Calculated properties

With DFT-PBEsol, we obtain for MgNi2P2 (#139) a resistivity of a square wire of width 8 nm at 300 K of 20.6 uOhm cm.
With hybrid DFT (HSE06), we obtain for ZrOS (P213) a calculated minimum direct band gap of 4.24 eV.
With DFT (r2SCAN), we obtain for ScB2C2 (#26) a calculated density of 3.07 g cm⁻³, a formation energy with respect to competing phases of 101 meV per atom, an E_coh of 6.77 eV atom⁻¹ and an electronic DOS g(EF) of 0.34 per eV per atom. As measured, ScB2C2 (Pbam) has a density of 3.35 g/cm³ (from unit cell).
With r2SCAN+rVV10, we obtain for ThReN3 (#167) a solar absorption efficiency of a flat surface of 51 %, a negative of the ratio of the real to the imaginary part of the permittivity at 633 nm of 0.00 and a reflectance (633 nm) of 20 %.